Simulation summary

| formula | space group | case | theory | result |
|---|---|---|---|---|
| triclinic C₁₈H₂₀Cu₂I₂N₂O₄S₂ (101̄) | P1̄ | OH (out of O₂H) termination above O (out of O₂H) and H, from the bulk band edges | HSE06 hybrid DFT | electron affinity 4.39 eV |
| CdGeAsP | Cc | (010) surface, ending in CdAs over Ge | r2SCAN meta-GGA | surface energy 0.66 J/m² |